{"formula": "MgSiPAs", "sg": "Cc", "case": "(0 1 0) face, 4.1 Å thin film", "xc": "r²SCAN", "electron affinity [eV]": 4.21}
{"formula": "ZnMgSe2", "sg": "Cm", "case": "neutral Mg antisite on the Zn site (site 2 of 3), simulation box of 24 atoms", "xc": "HSE", "calculated widest gap near the Fermi level [eV]": 3.071, "calculated gap between filled and empty levels [eV]": 3.071}
{"formula": "α-alumina", "case": "substitutional Fe on the Al site, 1-in-16 replacement", "xc": "PBEsol+DMFT", "largest lasting moment of a d shell in the paramagnet [μB]": 4.699, "largest instantaneous moment of a d shell [μB]": 4.725}
{"formula": "SnNbHf", "sg": "I4/mmm", "xc": "PBEsol+DMFT", "largest lasting moment of a d shell in the paramagnet [μB]": 0.077, "largest instantaneous moment of a d shell [μB]": 1.721, "mass enhancement of the quasiparticles": 1.061}
{"formula": "InZr4C2S", "sg": "P-6m2", "case": "neutral S-site vacancy, 32 atoms per supercell, pure elements as reference", "xc": "r²SCAN", "formation energy [eV]": 4.55}
{"formula": "K2CsCl3", "sg": "Immm", "case": "(0 1 0) face, 13.1 Å thin film", "xc": "HSE", "ionization potential [eV]": 6.88}
{"formula": "MgPb3S4", "sg": "R-3m", "xc": "HSE", "formation energy [eV/atom]": -0.77}
{"formula": "iron digermanide", "sg": "P4_2/mnm", "xc": "PET-OMat-S (machine-learned potential)", "volume [Å³/atom]": 17.0}
{"formula": "BiCr2WO8", "sg": "Cmmm", "xc": "PBEsol+DMFT", "largest lasting moment of a d shell in the paramagnet [μB]": 2.783, "largest instantaneous moment of a d shell [μB]": 2.984}
{"formula": "Ni3Fe5B4", "sg": "Amm2", "xc": "HSE", "density of states within about 0.4 eV of the Fermi level [states/eV per atom]": 0.323, "spin polarisation near the Fermi level [%]": -33.20, "largest spin moment on one atom [μB]": 3.054}
{"formula": "SrCuMnSe3", "sg": "P21/m", "case": "neutral Mn-on-Cu antisite, 24-atom cell", "xc": "PBEsol+DMFT", "largest lasting moment of a d shell in the paramagnet [μB]": 4.307, "largest instantaneous moment of a d shell [μB]": 4.374}
{"formula": "Co2RhW", "sg": "Amm2", "xc": "HSE", "density of states within about 0.4 eV of the Fermi level [states/eV per atom]": 0.365, "spin polarisation near the Fermi level [%]": 8.37, "largest spin moment on one atom [μB]": 1.629}